Simulation summary

| crystal | space group | case | method | remark | result |
|---|---|---|---|---|---|
| alpha-Ga2O3 | R-3c | Cl on O's site, charge +1 | r2SCAN | - | Cl displacement from the ideal lattice site 0.16 Å |
| Li on Ta's site in amorphous Ta50N32O18 | - | mean over sites | r2SCAN | not checked against measurements; a learned potential made the glass; other atoms move most in some hops; sites were chosen for an easy hop of the host's atom | vacancy-mediated migration barrier into an adjacent Ta vacancy 0.26 eV |
| amorphous GaZnO_x (Ga/Zn = 5/1) | - | Ga atom (bonded to 4 O; 3.74 Å from the defect) at an O vacancy holding two H (charge 0; as two H on metals; the missing O was bonded to 3 Ga; nearest metals Ga at 1.9 Å, Ga at 2.1 Å, Ga at 2.6 Å, Ga at 3.0 Å and Ga at 3.4 Å) | r2SCAN | not checked against measurements; a learned potential made the glass; with the core hole its sign may differ | ΔE_B(Ga 1s, initial state) with respect to the pristine-film Ga average 0.40 eV; Ga 1s BE shift (initial state only, same atom, defective minus pristine) 0.07 eV |
| OH-terminated α-cristobalite SiO2(101) with 4.9 single Si-OH groups per nm² | - | band of the bend of OH bonded to Si (2 modes per cell) at the reacting site before the step O-HfI3* + H2S → O-HfI2(SH)* + HI (earlier: HfI4 binds at O-H and loses I as HI), 1.6 nm² cell | PBEsol | not checked against measurements | surface-normal component of the infrared intensity per cell 100 km/mol |
| amorphous indium gallium zinc oxide with an atomic ratio of In:Ga:Zn = 1:2:1 | - | Zn atom (bonded to 5 O; 3.37 Å from the defect) at interstitial H (charge -1; as H on metal; nearest metals Ga at 1.6 Å, Zn at 2.2 Å, Zn at 2.6 Å, Ga at 3.1 Å and Ga at 3.2 Å) | r2SCAN | such values missed their lab check; a learned potential made the glass; usually not the lowest form at this charge; includes a lasting rearrangement of the glass | ⁶⁷Zn quadrupole coupling C_Q (eQV_zz/h) 23.9 MHz; asymmetry parameter η of the electric field gradient tensor 0.51 |
| amorphous In-Ga-Zn oxide (In:Ga:Zn = 2:3:1) | - | O atom (of a hydroxyl; neighbours In at 2.19 Å (which has 6 O), In at 2.20 Å (6 O), In at 2.32 Å (5 O); H at 1.005 Å; 1.01 Å from the defect) at interstitial H (charge +1; as a hydroxyl; nearest metals Ga at 2.6 Å, Zn at 2.6 Å, In at 2.7 Å, In at 2.7 Å and In at 2.7 Å) | r2SCAN with a full core hole | such values missed their lab check; a learned potential made the glass; the structure isn't a minimum in HSE06; includes a lasting rearrangement of the glass | defect-induced shift of the same atom's O K-edge onset 1.73 eV; change in oxygen K-edge X-ray absorption centroid energy from that of the same atom without the defect 0.86 eV |
| formation of GeH3SiCl3 from SiHCl3 and GeH2 via gas-phase insertion | - | - | r2SCAN-D4//ωB97X-D3(BJ) | - | ΔH_r(T = 298 K) -193.7 kJ mol⁻¹ |
| isolated Mo adatom on Cu(111) covered with 0.25 ML of I | - | - | r2SCAN+rVV10 | this method missed its lab check on metal adatoms; the adatom is only metastable, as it can enter the surface; the adatom is metastable, as it's lower once it enters or rearranges the surface; the added element's arrangement is assumed | adsorption energy relative to the free atom (negative = bound) -3.449 eV |
| near-surface diffusion of H deeper into Co/Si-terminated CoSi2(110) | - | 1.2 H atoms/nm², from its most stable site up to 2.15 Å deep to that 2.15 to 4.3 Å deep | BEEF-vdW on rescaled rev-vdW-DF2 geometries | not checked against measurements; not the effective barrier, as the route passes a lower minimum that would trap the atom | saddle-point energy relative to the initial site, ZPE not included 0.21 eV |
| amorphous GaZnO_x (Ga/Zn = 1/2) | - | O atom (bonded to 2 Ga and 1 Zn at 1.82 to 1.95 Å), defect-free, quenched sample 6 | r2SCAN | such values missed their lab check; a learned potential made the glass | oxygen-17 quadrupolar coupling C_Q 4.87 MHz; asymmetry parameter η of the electric field gradient tensor 0.79 |
| wurtzite GaN | - | (P_N + Be_i) complex, charge +1, spin 1/2, about Cs symmetry, nucleus: Ga with 4 N at 1.93 to 1.97 Å, 3.88 Å from the atom with the most spin | DD-PBE0 on HSE06 geometries | this charge is never the stable one; the isotropic part lacks core polarization | isotropic hyperfine parameter a(⁶⁹Ga) 45.4 MHz; anisotropic part (A∥ − a_iso)/2 of the ⁶⁹Ga hyperfine interaction 1.58 MHz |
| TaN | P-6m2 | free-standing 0.72 nm thick (0001) film, 5 atomic layers, both faces Ta-terminated, with 6.7 F atoms/nm² adsorbed in an ordered layer on the top face, 300 K, current along [11-20] | r2SCAN | not checked against measurements; magnetic here, unlike the bulk, perhaps spuriously; functionals differ widely on its moments; not relaxed again in its lowest spin state; another spin state competes | ballistic conductance per unit width at E − E_F = -0.2 eV 5.48 G₀/nm; ballistic conductance per unit width at E − E_F = -0.1 eV 4.76 G₀/nm; ballistic conductance per unit width at E − E_F = +0.1 eV 3.14 G₀/nm; ballistic conductance per unit width at E − E_F = +0.2 eV 2.61 G₀/nm |
| reaction Ni(EtCp)2(g) + 1/2 Si2Cl6(g) + 1/2 H2(g) → NiSi(s) + 2 cyclo[C(CHCH3)CHCHCHCH](g) + 3 HCl(g) | - | - | ωB97M-V with measured sublimation enthalpies and rev-vdW-DF2's formation energy of the solid | this method missed its lab check | ΔH_r at 298 K 2.73 eV |
| gas-phase abstraction reaction between Ir(Me-amd)(CO)2 and hydrogen atoms producing Ir(CH3NC(CH3)NCH2)(CO)2 plus H2 | - | Me-amd: N,N'-dimethylacetamidinate | ωB97X-D3(BJ) | - | S(products) − S(reactants) at 298 K and 1 bar 1.7 J/(mol K); ZPE contribution to the enthalpy of reaction -5.5 kJ mol⁻¹ |
| amorphous InGaO_x (In/Ga = 1/1) | - | O atom (bonded to 1 In and 3 Ga; 2.91 Å from the defect) at an O vacancy holding one H (charge -1; as H on metal; the missing O was bonded to 2 In and 2 Ga; nearest metals Ga at 2.3 Å, In at 2.3 Å, Ga at 2.5 Å, In at 2.7 Å and Ga at 2.8 Å) | HSE06 on r2SCAN geometries | such values missed their lab check; a learned potential made the glass; it may ionize in a larger cell; metals trap two of the electrons, and in HSE06 such forms are almost never as stable as charge +1 | oxygen-17 quadrupolar coupling C_Q 2.23 MHz |
| clean (2×2)-reconstructed InN(000-1) with indium adatoms | - | reaction C3H8(g) → CH(CH3)2* + H* (dissociative adsorption; CH(CH3)2 goes to the In adatom and H to the N rest atom) at an adatom and the nearest rest atom (bare In and bare N), 1.30 nm² cell | RPBE//r2SCAN+rVV10 | not checked against measurements | reactant adsorption energy (negative if bound) 0.24 eV; ΔE_rxn from the separated reactants to the product -1.65 eV |
| single Ta atom on free-standing ML 1H-MoSe2 with a pair of nearest-neighbour vacant Se columns | - | at the transition state for passing through | r2SCAN+rVV10 | - | atom-to-midplane distance of the sheet 0.84 Å; net Bader charge of Ta 1.05 e; Hirshfeld spin moment of Ta 0.04 Bohr magnetons; net spin magnetization 1 Bohr magnetons; distance of closest approach between Ta and Mo atoms 2.46 Å; distance of closest approach between Ta and Se atoms 2.61 Å |
| BAs (space group F-43m) doped with 5.7×10²⁰ cm⁻³ C occupying 1.56% of the B sublattice | - | periodic array of neutral dopants, at the undoped r2SCAN lattice, no spin-orbit coupling | HSE06 on r2SCAN geometries | not checked against measurements | electron–dopant scattering potential (rms matrix element × cell volume) for states 0.66 Å⁻¹ apart and 0.01 eV from the band edge 90 eV Å³ |
| clean Ta(110) surface | - | N atom (in C6H18N3Si; bonded to 2 C and Si) of reacted SiH(NMe2)3 (split into C6H18N3Si (on Ta) and H (on Ta)), coverage 0.81 per nm² | r2SCAN on r2SCAN+rVV10 geometries | other products may be lower | net Bader charge of the nitrogen atom in the ground state -1.55 e; Q_Bader of N (final state, incl. core-hole charge) -1.32 e; screening electrons gained by the adsorbate with the core hole (Bader count, which overstates charge transfer) 0.59 |
| monoclinic HfO2(010) between Mo(110) electrodes with 5.6 more O per nm² | - | Hf atom (bonded to 6 O at 2.04 to 2.23 Å; 2.1 Å from the defect's centre; 3.2 Å into the monoclinic HfO2(010) from the electrode's outer plane) at an O vacancy (4.4 Å into the monoclinic HfO2(010) from the electrode's outer plane) in a stack | r2SCAN ΔSCF | atoms' shifts narrowly missed their lab check; one small model of the interface; the shift's zero is unsure by a few tenths of an eV; the frozen core made Hf's shifts 21% too large in test molecules | Hf 4f core-level binding-energy shift ΔE_B from the mean peak position 3 to 5.5 Å from the metal in monoclinic HfO2(010) with the defect absent -1.00 eV |
| CH3OH(ads) → CH3(ads) + OH(ads) on Cl-covered Ir(111), initial Cl coverage 7.8 atoms nm⁻² | - | 1.03 nm² cell | harmonic transition-state theory on rev-vdW-DF2 | this method missed its lab check on clean surfaces' barriers; the layer rearranges into a higher form than its reference, and a lower one may exist; the search may have missed a lower arrangement of the layer; a lower path, on which other bonds change too, may exist | log10 of the forward rate constant in s⁻¹ at 200 °C -14.2; log10 of the forward rate constant in s⁻¹ at 300 °C -9.4; log10 of the forward rate constant in s⁻¹ at 400 °C -6.1; log10 of the reverse rate constant in s⁻¹ at 300 °C, per site at unit coverages -4.6 |
| amorphous indium gallium zinc oxide with an atomic ratio of In:Ga:Zn = 5:1:3 | - | O atom (neighbours Zn at 1.88 Å (which has 4 O), In at 2.05 Å (5 O), In at 2.09 Å (6 O); 3.1 Å from the defect) at interstitial H (charge -1; as H on metal; nearest metals In at 1.8 Å, In at 2.0 Å, Zn at 2.5 Å, Zn at 2.7 Å and In at 2.9 Å) | HSE06 on r2SCAN geometries | such values missed their lab check; a learned potential made the glass; usually not the lowest form at this charge | oxygen-17 quadrupolar coupling C_Q 4.45 MHz; asymmetry parameter η of the electric field gradient tensor 0.47 |
| atomic Cl adsorbed on Al-terminated γ-TiAl(110) precovered with 11.0 Cl per nm² | - | 1.37 nm² cell | rev-vdW-DF2 | the surface itself rearranges; the layer rearranges into a lower form than its reference; the layer has a lower arrangement that the search missed; may include a further rebuilding of the surface; the layer is metastable | shortest adsorbate-to-substrate Cl–Al bond distance 2.30 Å |
| reaction Cu(hfac)(cod)* → Cu(CF3C(O)CC(CF3)O)(cod)* + H* on Al/Cu-terminated θ-CuAl2(101) | - | cod: 1,5-cyclooctadiene, hfac: hexafluoroacetylacetonate | harmonic transition-state theory on optB88-vdW//rev-vdW-DF2 | the same calculation in rev-vdW-DF2 missed its lab check on barriers; the surface itself rearranges; the barrier may be too low, as DFT didn't follow the whole path; a much lower path may exist; it probably has a faster way to split | log10 of the forward rate constant in s⁻¹ at 200 °C -5.2; log10 of the forward rate constant in s⁻¹ at 300 °C -1.8; log10 of the forward rate constant in s⁻¹ at 400 °C 0.6; log10 of the reverse rate constant in s⁻¹ at 300 °C, per site at unit coverages 3.4; log₁₀ of the surface reaction probability per collision from the gas phase at 300 °C 0.0 |
| the reaction Sc(Me-amd)Cp2* → Sc(CH3NC(CH3)NCH2)Cp2* + H* on Al/Sc-terminated Al3Sc(111) precovered with 6.9 H per nm² | - | 2.03 nm² cell, Me-amd: N,N'-dimethylacetamidinate | rev-vdW-DF2 | the search may have missed a lower arrangement of the layer | C–H distance in the transition state, breaking bond 2.09 Å; ν‡ (magnitude of the imaginary frequency, fixed slab) 57 cm⁻¹; total net Bader charge of the adsorbed species in the TS geometry -0.50 e; ΔE_ZPE‡ for the forward reaction -0.17 eV |
| two-layer CaI2 in antiparallel alignment with one layer translated half the way from AbC AcB to AbC BaC stacking | - | sites lettered from the bottom, anions in capitals | optB86b-vdW | not checked against measurements; sensitive to the choice of valence shells | energy measured from that of the AbC AcB stacking sequence 17.17 meV per unit cell; spacing of the atomic planes bounding the van der Waals gap 3.566 Å |
| bcc W Σ3 (111)[1-10] symmetric tilt GB with N at the boundary | - | interstitial, 2.87 solute atoms per nm² | PBEsol with spin–orbit coupling + Landauer transport | the same calculation in r2SCAN missed its lab check on pure metals' clean boundaries; the functionals differ widely on the added resistance; may not be converged | additional specific resistance due to the solute -0.060 fΩ m²; specific resistance (resistance × area) 1.39 fΩ m²; average reflection probability R 52.4 %; Landauer–Büttiker conductance per unit area 0.3773 ×10¹⁵ S/m² |
| 4H-SiC | P63mc | S on C's site next to interstitial C, on the hexagonal site of C, net spin 1 μB at charge +1 and 0 μB at charge 0, in a metastable form at charge +1 | HISS | it has rearranged away from the named sites; one vibration describes it poorly; such barriers missed their lab check, and real ones can be far lower | classical barrier to hole trapping by the defect in charge state 0, from configuration-coordinate curves 0.30 eV; Marcus activation energy for hole capture by the defect in charge state 0 0.04 eV |
| aqueous-phase Si-H oxidation of SiH3-H by H2O2 with NH3 | - | 3 further explicit waters, etchant at 1 mol/L, its parts already together, multistep oxidation | PBE0-D3(BJ)/SMD//B3LYP-D4 | this method missed its lab check; the change with temperature is unreliable | log10 of the Eyring rate constant per bond (s⁻¹) at 80 °C and 1 M preassociated etchant -2.6 |
| reaction Ni(CH2CHCH2)(Cp)* → Ni(cyclo[CCHCHCHCH])(CH2CHCH2)* + H* on Ni-terminated δ-Ni2Si(100) (axes b < a < c) precovered with 4.8 I per nm² | - | 1.05 nm² cell | RPBE//rev-vdW-DF2 | the layer rearranges into a higher form than its reference, and a lower one may exist; it binds differently on the clean surface | ΔE_TS relative to the clean surface (gas-phase reference for both) 3.29 eV |
| the aqueous oxidation of the Ge-Si bond of GeH2-Si on an edge of a ten-atom cage cut from silicon and capped with H, as on a (100) face, with Si elsewhere (a cluster model of SiGe) by peracetic acid | - | 3 further explicit waters, etchant at 1 mol/L, multistep oxidation | ωB97M-V/SMD//B3LYP-D4 | this method missed its lab check; ωB97M-V's barriers for Ge and SiGe are far above those from measured etch rates | ΔG‡ at 25 °C (maximum rise in G from the reactants or any prior minimum) 111.3 kJ mol⁻¹; log10(k_Eyring/s⁻¹) per bond at 25 °C with 1 mol/L etchant -6.7; decimal logarithm of the second-order Eyring rate coefficient per bond in dm³ mol⁻¹ s⁻¹ at 25 °C and infinite dilution -6.7 |
| amorphous InZnO_x (In/Zn = 1/5) | - | Zn atom (bonded to 4 O; 3.91 Å from the defect) at interstitial H (charge +1; as a hydroxyl; nearest metals Zn at 2.3 Å, Zn at 2.3 Å, Zn at 2.6 Å, Zn at 2.6 Å and Zn at 2.7 Å) | LAK on r2SCAN geometries | such values missed their lab check; a learned potential made the glass | ⁶⁷Zn quadrupole coupling C_Q (eQV_zz/h) -12.6 MHz |